DFT results

Bi1 F3 H8 N2 Pb2 Te3 [R3m] / r2SCAN with spin-orbit coupling / overall share of the conduction edge's spins on one axis in r2SCAN 50 % / valley splitting of the valence edge in r2SCAN 0.000 meV